Task: estimate the hybrid DFT (HSE06) result for Ir on Ti's site in rutile TiO2 (P42/mnm) (charge +3, spin 1, about D2h symmetry, nucleus: Ir with 6 O at 1.88 to 1.89 Å, part of the defect and with the most spin) (remark: transition-metal guests' couplings missed their lab check; the ground state is unsure; much of the isotropic part may be the PAW potential's error; the PAW potential made test molecules' isotropic parts too large; the orbital term is left out, and may be large; the isotropic part lacks core polarization; in a test radical the isotropic part was over 25% off the all-electron value).
Answer: isotropic ¹⁹³Ir hyperfine coupling a -74.2 MHz

Task: estimate the DD-PBE0 on HSE06 geometries result for Ir(Si) in 4H-SiC (4H polytype, charge -1, spin 1, on the hexagonal site of Si, about Cs symmetry, nucleus: Ir with 4 C at 2.01 to 2.08 Å, part of the defect and with the most spin) (remark: transition-metal guests' couplings missed their lab check; the ground state is unsure; much of the isotropic part may be the PAW potential's error; the PAW potential made test molecules' isotropic parts too large; the orbital term is left out, and may be large; the isotropic part lacks core polarization).
Answer: isotropic ¹⁹³Ir hyperfine coupling a -26.3 MHz

Q: What does hybrid DFT (HSE06) give for Ir(Si) in β-Si3N4 (P6_3/m, #176) (charge -1, spin 1, about Cs symmetry, nucleus: Ir with 5 N at 1.94 to 2.51 Å, part of the defect and with the most spin) (remark: transition-metal guests' couplings missed their lab check; the ground state is unsure; much of the isotropic part may be the PAW potential's error; the PAW potential made test molecules' isotropic parts too large; the orbital term is left out, and may be large; the isotropic part lacks core polarization; in a test radical the isotropic part was over 25% off the all-electron value)?
A: The isotropic ¹⁹³Ir hyperfine coupling a is -63.8 MHz.

Q: What does DD-PBE0 on HSE06 geometries give for Ir(i) in monoclinic HfO2 (P2_1/c, #14) (charge +2, spin 1/2, about Ci symmetry, nucleus: Ir with 4 O at 2.01 to 2.03 Å and 2 Hf at 2.58 Å, part of the defect and with the most spin) (remark: transition-metal guests' couplings missed their lab check; much of the isotropic part may be the PAW potential's error; the PAW potential made test molecules' isotropic parts too large; the orbital term is left out, and may be large; the isotropic part lacks core polarization)?
A: The isotropic ¹⁹³Ir hyperfine coupling a is 299 MHz.

Q: What does hybrid DFT (HSE06) give for Ir(C) in diamond (C) (charge 0, spin 1/2, about C3v symmetry, nucleus: Ir with 12 C at 1.84 to 2.58 Å, part of the defect and with the most spin) (remark: transition-metal guests' couplings missed their lab check; much of the isotropic part may be the PAW potential's error; the PAW potential made test molecules' isotropic parts too large; the orbital term is left out, and may be large; the isotropic part lacks core polarization; in a test radical the isotropic part was over 25% off the all-electron value)?
A: The isotropic ¹⁹³Ir hyperfine coupling a is 2.85 MHz.